{"compound": "LiBi", "space_group": "P4/mmm", "system": "Pb substituting for Bi, 1 in 16", "method": "DFT-r2SCAN", "DOS near EF (about ±0.4 eV) [states/eV per atom]": 0.326}
{"compound": "Au₃Sc", "space_group": "P6₃/mmc", "method": "MS2", "DOS near EF (about ±0.4 eV) [states/eV per atom]": 0.486}
{"compound": "lanthanum metal", "space_group": "I4/mmm", "system": "Y_La, substitution level 1/36", "method": "DFT-r2SCAN", "DOS near EF (about ±0.4 eV) [states/eV per atom]": 1.544}
{"compound": "Ti₃W₃Hf₂Si₈", "space_group": "Pmm2", "method": "DFT-PBE", "DOS near EF (about ±0.4 eV) [states/eV per atom]": 0.530}
{"compound": "cobalt(II,III) sulfide", "space_group": "Fd-3m", "method": "DFT-r2SCAN", "DOS near EF (about ±0.4 eV) [states/eV per atom]": 0.646}
{"compound": "Al₅Mo", "space_group": "P6₃22", "method": "DFT-PBEsol", "DOS near EF (about ±0.4 eV) [states/eV per atom]": 0.203}
{"compound": "BiY₂O₂", "space_group": "I4/mmm", "method": "DFT-PBEsol", "DOS near EF (about ±0.4 eV) [states/eV per atom]": 0.123}
{"compound": "copper aluminum telluride", "space_group": "R-3m", "system": "Al_Te⁰, 28-atom supercell", "method": "DFT-PBEsol", "DOS near EF (about ±0.4 eV) [states/eV per atom]": 0.330}
{"compound": "ZrTaC2", "space_group": "R-3m", "system": "neutral Ta vacancy, 28-atom cell", "method": "DFT-r2SCAN", "DOS near EF (about ±0.4 eV) [states/eV per atom]": 0.219}
{"compound": "Ta₂BP", "space_group": "R-3m", "method": "DFT-PBEsol", "DOS near EF (about ±0.4 eV) [states/eV per atom]": 0.375}
{"compound": "MoWN₂", "space_group": "P3m1", "system": "C_N (site 4 of 4), substitution level 1/16", "method": "DFT-PBE", "DOS near EF (about ±0.4 eV) [states/eV per atom]": 0.428}
{"compound": "Ga2SbBi", "space_group": "R3m", "system": "neutral Ga vacancy (next to 3 Bi and 1 Sb), 28-atom cell", "method": "r2SCAN+SOC", "DOS near EF (about ±0.4 eV) [states/eV per atom]": 0.253}
{"compound": "Co8IrAg2Cu", "space_group": "Pm", "method": "DFT-r2SCAN", "DOS near EF (about ±0.4 eV) [states/eV per atom]": 0.804, "spin polarization around the Fermi energy [%]": -57.71, "largest local magnetic moment (spin contribution) [μB]": 2.011}
{"compound": "ZrN", "space_group": "I4/mmm", "system": "under -3% of biaxial strain in the (001) plane", "method": "DFT (LDA)", "DOS near EF (about ±0.4 eV) [states/eV per atom]": 0.306}
{"compound": "ZrGa2-type Al₂Ti", "system": "Va_Al⁰ (site 1 of 3), 36-atom supercell", "method": "DFT-PBEsol", "DOS near EF (about ±0.4 eV) [states/eV per atom]": 0.556}
{"compound": "Nb₃CP₂", "space_group": "R32", "system": "Oᵢ⁰, 24-atom supercell", "method": "DFT-r2SCAN", "DOS near EF (about ±0.4 eV) [states/eV per atom]": 0.440}
{"compound": "hP12-WB2", "space_group": "P63/mmc", "method": "DFT-PBE", "DOS near EF (about ±0.4 eV) [states/eV per atom]": 0.274}
{"compound": "Hf2VN3", "space_group": "P-3m1", "method": "DFT-r2SCAN", "DOS near EF (about ±0.4 eV) [states/eV per atom]": 0.450}
{"compound": "SiSn", "space_group": "P3m1", "system": "neutral Sn vacancy (next to 4 Sn), 24-atom cell", "method": "DFT (LDA)", "DOS near EF (about ±0.4 eV) [states/eV per atom]": 0.306}
{"compound": "AlZnIr₄B₄", "space_group": "C2/m", "method": "DFT-r2SCAN", "DOS near EF (about ±0.4 eV) [states/eV per atom]": 0.212}
{"compound": "MoNbTi₂N₄", "space_group": "P-3m1", "system": "Va_Mo⁰, 32-atom supercell", "method": "DFT-PBEsol", "DOS near EF (about ±0.4 eV) [states/eV per atom]": 0.613}
{"compound": "AlCu₆Ir", "space_group": "P4/mmm", "system": "Ru_Ir, substitution level 1/4", "method": "DFT-PBE", "DOS near EF (about ±0.4 eV) [states/eV per atom]": 0.383}
{"compound": "IrNi3GeSi3", "space_group": "Pm", "system": "Sb substituting for Si (next to 2 Ge, 1 Ir and 5 Ni), 8.33% Sb", "method": "DFT-PBEsol", "DOS near EF (about ±0.4 eV) [states/eV per atom]": 0.299}
{"compound": "NiAs-type chromium(II) telluride", "space_group": "P6₃/mmc", "system": "Br_Te, 8.33% Br-doped", "method": "DFT-PBEsol", "DOS near EF (about ±0.4 eV) [states/eV per atom]": 0.662, "spin polarization around the Fermi energy [%]": 36.23, "total spin moment per cell [μB]": 43.3, "largest local magnetic moment (spin contribution) [μB]": 3.421}
{"compound": "fluorite-type lutetium dihydride", "method": "TPSS", "DOS near EF (about ±0.4 eV) [states/eV per atom]": 0.191}
{"compound": "TaSiC₂", "space_group": "P6₃mc", "method": "DFT-PBEsol", "DOS near EF (about ±0.4 eV) [states/eV per atom]": 0.355}
{"compound": "NbWS2Se2", "space_group": "P-6m2", "system": "neutral S vacancy, 24-atom cell", "method": "PBE+D3(BJ)", "remark": "doubtful", "DOS near EF (about ±0.4 eV) [states/eV per atom]": 0.312}
{"compound": "rock-salt titanium mononitride", "system": "Mn_Ti, substitution level 1/16", "method": "DFT-PBEsol", "DOS near EF (about ±0.4 eV) [states/eV per atom]": 0.451, "spin polarization around the Fermi energy [%]": 10.70, "total spin moment per cell [μB]": 3.701, "largest local magnetic moment (spin contribution) [μB]": 2.990}
{"compound": "Mo₂W₃Ta", "space_group": "Cm", "system": "Zr_Ta, 25% Zr-doped", "method": "optB88-vdW", "remark": "doubtful: the average over energy may be far from the value at the Fermi level itself, and can even change the other way", "DOS near EF (about ±0.4 eV) [states/eV per atom]": 0.469}
{"compound": "NbWSe3Te", "space_group": "P3m1", "method": "RPBE", "remark": "doubtful: the average over energy may be far from the value at the Fermi level itself, and can even change the other way", "DOS near EF (about ±0.4 eV) [states/eV per atom]": 0.463}
{"compound": "TiNb2Mo4", "space_group": "Cm", "system": "neutral Ti vacancy, 28-atom cell", "method": "DFT-PBEsol", "DOS near EF (about ±0.4 eV) [states/eV per atom]": 0.844}
{"compound": "C15 Al₂Sc", "space_group": "Fd-3m", "method": "DFT-PBE", "remark": "doubtful", "DOS near EF (about ±0.4 eV) [states/eV per atom]": 0.546}